transition-state theory on r²SCAN+rVV10 gives a single Cu adatom at a close-packed step of Cu(100) (remark: this method missed its lab check on barriers) a rate constant k(25 °C) per path for descent of the step by hopping of 0.0025 s⁻¹, a rate constant k(100 °C) per path for descent of the step by hopping of 2.8 s⁻¹, a rate constant k(250 °C) per path for descent of the step by hopping of 8600 s⁻¹ and a rate constant k(400 °C) per path for descent of the step by hopping of 730000 s⁻¹.